DFT results

With r²SCAN + spin-orbit coupling, we obtain for tetragonal BCCoY in P4/nmm a magnetocrystalline anisotropy coefficient of -0.81 MJ/m³ and a MCA energy of -0.25 meV per magnetic atom.